| compound | symmetry | system | theory | remark | result |
|---|---|---|---|---|---|
| ZrTi3V2N6 (zirconium titanium vanadium nitride) | #25 | -1.6% biaxial strain in the (001) plane | PET-MAD-S 1.6 (machine-learned potential) | - | elastic strain energy 7.716 meV atom⁻¹; mean biaxial stress (tension positive) -8.130 GPa |
| ScInN2 (scandium indium nitride) | #187 | +3.6% uniaxial strain along [0001] | PBEsol | - | elastic strain energy 9.340 meV atom⁻¹; uniaxial stress σ (positive in tension) 5.821 GPa |
| Au2CuSn3 intermetallic | #12 | -2% uniaxial strain along [010] | PBE | doubtful | elastic strain energy 0.817 meV atom⁻¹ |
| Nb2WTiO8 (niobium tungsten titanium oxide) | #6 | +0.8% biaxial strain in the (001) plane | r2SCAN | doubtful | elastic strain energy 1.031 meV atom⁻¹ |